At the DFT (r2SCAN) level, ZrTiSe4 (P-6m2) (remark: doubtful) shows a density of states within about 0.2 eV of the Fermi energy of 0.191 states/eV per atom.

According to DFT (PBE), AgCd (Pm-3m) (same cell size and shape as MgAg) has a density of states within about 0.2 eV of the Fermi energy of 0.254 states/eV per atom, a ⟨vF⟩ of 14.56 10⁵ m/s, a Voigt–Reuss–Hill shear modulus of 21.42 GPa, an E_Hill of 59.92 GPa, a C11 of 102.7 GPa and a C12 of 96.60 GPa.

According to DFT (LDA), SnSi3C2Ge2 (Pmm2) (-0.75% uniaxial strain along [010]) has a density of states within about 0.2 eV of the Fermi energy of 0.240 states/eV per atom.

According to AM05, Hg2CuAuSi2 (F222) has a density of states within about 0.2 eV of the Fermi energy of 0.360 states/eV per atom.

According to DFT (PBEsol), NbVTe5 (Amm2) has a density of states within about 0.2 eV of the Fermi energy of 0.535 states/eV per atom, a spin polarization around the Fermi energy of 37.43 % and a maximum site-projected spin moment of 1.793 Bohr magnetons.

According to DFT (PBEsol), Ge9C (Cm) (biaxially strained by +3% in the (010) plane, cell otherwise fixed) has a density of states within about 0.2 eV of the Fermi energy of 0.074 states/eV per atom and an average in-plane stress (tensile positive) of 5.165 GPa.

According to SCAN, body-centered cubic V (under 10 GPa pressure) has a density of states within about 0.2 eV of the Fermi energy of 1.603 states/eV per atom and a ⟨vF⟩ of 4.325 10⁵ m/s.

At the RPBE level, Cu5S2Se2Te (R3m) shows a density of states within about 0.2 eV of the Fermi energy of 0.940 states/eV per atom.

According to PW91, cubic LaH2 has a density of states within about 0.2 eV of the Fermi energy of 0.317 states/eV per atom, a ⟨vF⟩ of 5.131 10⁵ m/s, a Voigt–Reuss–Hill shear modulus of 34.12 GPa, an E_Hill of 86.40 GPa, a C11 of 88.24 GPa and a C12 of 48.19 GPa.

At the GFN1-xTB (tight binding) level, PbSi3C2Ge2 (Cmm2) (uniaxial ε_[001] = -3%, ε⊥ = 0) shows a density of states within about 0.2 eV of the Fermi energy of 0.262 states/eV per atom, a strain energy Es of 8.128 meV atom⁻¹ and a σ (uniaxial, tension positive) of -5.045 GPa.

According to DFT (r2SCAN), MoZrN2 (R-3m) has a density of states within about 0.2 eV of the Fermi energy of 0.522 states/eV per atom and a ⟨vF⟩ of 4.820 10⁵ m/s.

At the DFT (r2SCAN) level, ZrNiSn (P-62m) shows a density of states within about 0.2 eV of the Fermi energy of 0.364 states/eV per atom.